DFT results

vdW-DF-cx run on Ga2AlAs2Sb (space group I-4m2), (100) surface, 6.3 Å film (remark: doubtful: the gap is so narrow that the bands may be crossed or inverted) finished: calculated band gap = 0.1 eV
GGA-PBE run on MgGa₂P₂ (space group No. 194), yttrium-for-magnesium substitution, 25% Y-doped finished: density of states within about 0.4 eV of the Fermi level = 0.153 states/eV per atom
GGA-PBE run on (110)-oriented ZrVC₂ surface (space group No. 123), 8.9 Å slab (remark: doubtful: it includes the strain energy of another functional's geometry) finished: surface energy = 0.9 J/m²
PBE+D3(BJ) run on (001)-oriented rutile-type silicon dioxide surface, 5.3 Å slab (remark: doubtful: it includes the strain energy of another functional's geometry) finished: surface energy = 1.7 J/m²; vs experiment: SiO2 (amorphous): mean surface energy = 0.259 J/m² (296 K, surface in air, HF solution calorimetry)
GGA-PBE run on orthorhombic lanthanum tantalate, nitrogen-for-oxygen substitution (site 1 of 4), 12.5% N-doped finished: net spin moment of the cell = 1 μB
SevenNet-0 (machine-learned potential) run on CeNi2Ge2 (space group I4/mmm) finished: volume = 17 Å³ per atom
LDA run on In₂SeS (space group No. 156) finished: calculated band gap = 0.3 eV
PET-OMAD-S (machine-learned potential) run on YSc2N3 (space group P-3m1), neutral Y vacancy, 36-atom cell, from the pure elements finished: formation energy = 8.4 eV